First-principles data

ordered In<sub>0.75</sub>Ga<sub>0.25</sub>N [Pm, monoclinic], +2% biaxial strain parallel to (001)
functional: PBEsol
volume: 15 Å³ per atom